First-principles data

| Crystal | Space group | System | Functional | Computed VBM–CBM gap [eV] |
|---|---|---|---|---|
| CdMg3O4 (cadmium magnesium oxide) | P3m1 | [0001], [11-20] shear strain component = +5.4% | GGA-PBE | 1.20 |